{"formula": "O4 Sn1 Te1", "sg": "No. 65", "case": "at 10 GPa", "xc": "GW (G0W0@PBE)", "calculated direct gap Eg,dir [eV]": 2.762}
{"formula": "Ba4 Hf1 O12 Ti2 Zr1", "sg": "No. 38", "case": "+2% biaxial strain in the (100) plane", "xc": "HSE06", "calculated direct gap Eg,dir [eV]": 3.906}
{"formula": "In1 O4 Sc1 Zn1", "sg": "No. 160", "case": "+3% uniaxial strain along [1-100]", "xc": "HSE06", "calculated direct gap Eg,dir [eV]": 3.407}
{"formula": "Cs2 F6 In1 Rb1", "sg": "No. 225", "case": "-1.5% uniaxial strain along [111]", "xc": "r2SCANh", "calculated direct gap Eg,dir [eV]": 7.648}